{"compound": "La3Si2CO9F3", "space_group": "Amm2", "method": "DFT (r2SCAN)", "mean distance from Si to its 3 nearest neighbours [Å]": 1.627}